First-principles data

compound & space group & case & functional & remark & result & experiment \\
\hline
marcasite-type ruthenium diarsenide & Pnnm, #58 & - & PBEsol & - & lowest optical phonon at the zone centre (negative if imaginary) 129.0 cm⁻¹ & - \\
2H-SiGe & - & - & r²SCAN & - & density 3.898 g/cm³; mean distance to the nearest neighbour 2.402 Å; lattice constant a 3.914 Å; lattice constant c 6.468 Å; shortest distance from Si to another atom 2.402 Å & - \\
zinc-blende gallium antimonide & - & uniaxial strain ∥ [001]: +1.6% & PBE & - & volume 30 Å³ per atom & - \\
CoZnO2 & Cm, #8 & ε_biax = -3% in the (001) plane & rigid-ion Morse (force field) & - & energy relative to the unstrained cell 11.20 meV/atom; mean in-plane stress, positive in tension -5.198 GPa & - \\
AuCuHgI4 & P222, #16 & - & PBE & - & electron effective mass 0.15 electron masses & - \\
A15 Mo3Al & Pm-3n & +1.2% biaxial strain in the (001) plane & EAM (force field) & - & energy relative to the unstrained cell 6.167 meV/atom; mean in-plane stress, positive in tension 4.957 GPa & - \\
Zr2Ag & I4/mmm & - & PBEsol & - & lattice constant a 3.204 Å; lattice constant c 12.02 Å; density 7.815 g/cm³; mean distance to the nearest neighbour 2.991 Å; shortest distance from Zr to its first shell of neighbours 2.991 Å; longest distance from Zr to its first shell of neighbours 3.204 Å & a = 3.253 Å (C11b) \\
Sc2TaVO8 & I-4, #82 & - & r²SCAN+rVV10 & - & computed smallest direct gap 2.861 eV & - \\
BiFe2SbO6 & Cm, #8 & - & vdW-DF & - & magnetic moment 1.0 μB per atom & - \\
WMoSe4 & P-6m2, #187 & ε_biax = +2.4% in the (0001) plane & GFN1-xTB (tight binding) & - & energy relative to the unstrained cell 11.94 meV/atom; mean in-plane stress, positive in tension 3.944 GPa & - \\
In2AlAs2Sb & P3m1, #156 & pressurized to 4 GPa & PBE0 & - & computed smallest direct gap 0.979 eV & - \\
Ti2SiGe & P-6m2 & -2% biaxial strain in the (11-20) plane & LDA & doubtful & density of states within about 0.2 eV of the Fermi level 0.439 states/eV per atom & - \\